[r2SCAN+rVV10] W(110) (clean surface), Si atom (bonded to N and H, and to 3 W of the surface) of intact adsorbed SiH3(NiPr2), coverage 0.88 per nm² (remark: partly dissociated, with a bond stretched by over 18%; at best metastable, as a reacted form is lower): Si–N bond length = 1.70 angstrom, Si–H bond length = 1.70 angstrom, shortest Si–W bond length to the surface = 2.49 angstrom, distance from Si to the farthest surface W atom bonded to it = 2.67 angstrom, height along the surface normal, measured from the adsorbate-free slab's topmost heavy atom = 1.9 angstrom